Simulation summary

According to r²SCAN shifted to the HSE06 gap, KHAs2O6 (P21/c) has a refractive index n (λ → ∞) of 1.66, an ε_inf of 2.75, an index of refraction at 589 nm of 1.68, a static electronic birefringence of 0.016, a birefringence (λ = 589 nm) of 0.016 and an Abbe number of 53.